1. RuPtNi2 (P4/mmm, tetragonal), (110) surface, 7.4 Å slab: DFT (LDA) electronic density of states near the Fermi level (within about 0.2 eV) 1.532 states/eV per atom
2. In3Al2P2As3 (Imm2, orthorhombic), (100) surface, 6.2 Å slab: hybrid DFT (HSE06) ionisation energy 5.52 eV
3. La2FeZnO6 (R-3), Sr substituting for La, 1 in 8: HISS M_tot per cell 15 μB, largest local spin magnetic moment μ_spin 3.544 μB
4. Hf2IrPd (Cmcm, orthorhombic), (010) surface, 9.6 Å slab: hybrid DFT (HSE06) work function φ 3.74 eV
5. Li2TiO3 (C2/c, monoclinic), neutral missing Li atom (v_Li) (site 2 of 2), calculated in a cell of 36 atoms: DFT (r2SCAN) average nearest-neighbor outward relaxation at the defect site 0.061 Å, maximum change in position of a host atom 0.180 Å
6. Y6PdIn2 (P-62m, hexagonal), neutral missing In atom (v_In), calculated in a cell of 27 atoms: hybrid DFT (HSE06) electronic density of states near the Fermi level (within about 0.4 eV) 1.041 states/eV per atom
7. HfMoSb (I4/mmm, tetragonal), Re replacing Mo (Re_Mo), with 10% rhenium: DFT (PBEsol) electronic density of states near the Fermi level (within about 0.4 eV) 0.424 states/eV per atom
8. Ru5Sn7 (I4mm, tetragonal), Si replacing Sn (Si_Sn) (site 3 of 3), 1 in every 21 substituted: DFT (PBEsol) substitution energy -0.12 eV
9. SnGe4C (Cm), (010) surface, 3.8 Å film: hybrid DFT (HSE06) ionisation energy 4.99 eV
10. TiCuSb (I4/mmm, tetragonal): hybrid DFT (HSE06) (remark: doubtful: it includes the strain energy of another functional's geometry) enthalpy of formation -0.29 eV atom⁻¹
11. Ba2Sr4MgIn (P4mm, tetragonal): r2SCAN+SOC (remark: doubtful: it includes the strain energy of another functional's geometry) mixing energy relative to BaSr2Mg and BaSr2In in the P4mm structure -5.047 meV/atom
12. PdPt4Te (Cm, monoclinic): PET-OMat-S (machine-learned potential) θ_D from the mean sound velocity 171.7 K
13. AsSeCl (P3m1, trigonal), 2D sheet, 3 ML: r2SCAN+D3(BJ) energy of cleavage 0.43 J/m²
14. Mg7Au2In (I4/mmm, tetragonal): hybrid DFT (HSE06) electronic density of states near the Fermi level (within about 0.4 eV) 0.337 states/eV per atom
15. WOF3 (Cmcm, orthorhombic), 2D sheet, 1-layer: r2SCAN+rVV10 ⟨d_NN⟩ 1.889 Å, thickness between the outermost atoms 3.641 Å, lattice parameter along the a axis 5.495 Å, cell parameter along the b axis 5.531 Å
16. Cd3HgTe4 (P-4m2, tetragonal), Se replacing Te (Se_Te) (next to 2 Cd and 2 Hg), with 12.5% selenium: GW (G₀W₀@PBEsol) (remark: doubtful: differences from other cells or methods may come from unequal k-meshes, smearings or other settings) calculated largest gap near E_F 0.696 eV, calculated E_gap (HOMO-LUMO) 0.696 eV [lab value: Cd0.75Hg0.25Te (alloy, F-43m): optical gap = 1.15 eV (film, electrodeposited as x = 0.72, annealed at 300 C with Hg loss, optical absorption)]
17. Nd2Ru2O7 (I41/amd): PBEsol+DMFT largest paramagnetic-state d-shell local moment at long times 1.549 μB, maximum short-time (τ = 0) d-shell moment 2.008 μB
18. RuRh2NiAl4 (P4mm, tetragonal), (110) surface, 10.5 Å slab: SG4 electronic density of states near the Fermi level (within about 0.2 eV) 0.397 states/eV per atom
19. BaRhSbO6 (P312, trigonal), Pt replacing Rh (Pt_Rh), 1 in every 6 substituted: PBEsol+DMFT largest paramagnetic-state d-shell local moment at long times 1.404 μB, maximum short-time (τ = 0) d-shell moment 1.903 μB
20. Cs2VF4 (I4/mmm), (100) surface, 8.5 Å film: HSE03 (remark: not the ground state) EA 0.74 eV
21. HfSn3SSe7 (P3m1, trigonal), Te replacing Se (Te_Se) (site 4 of 7), 1 in every 21 substituted: r2SCAN+D3(BJ) substitution energy 0.62 eV
22. GaAlO3 (Cm, monoclinic), Pb replacing Ga (Pb_Ga) (site 2 of 3), 1 in every 9 substituted: DFT (PBEsol) M_tot per cell 0.926 μB, largest local spin magnetic moment μ_spin 0.185 μB
23. La3AuGa3Ge2 (P-62m, hexagonal), (10-10) surface, 18.9 Å slab: hybrid DFT (HSE06) work function φ 2.51 eV
24. BaScP2O8 (P-3m1, trigonal), neutral H at an interstitial site (H_i), calculated in a cell of 36 atoms: DFT (PBEsol) electronic density of states near the Fermi level (within about 0.4 eV) 0.558 states/eV per atom